crystal  case  functional  ionization potential (IP) [eV]
molybdenum selenide (MoSe2)  freestanding sheet  DFT-LDA  5.57
ZrHf2S2Se4  freestanding sheet, biaxially strained in plane by -1%  HSE06@PBE  6.09
SnCl2  sheet  SCAN  6.97
lead oxide (PbO)  freestanding sheet, biaxially strained in plane by +1.5%  DFT (PBE)  4.03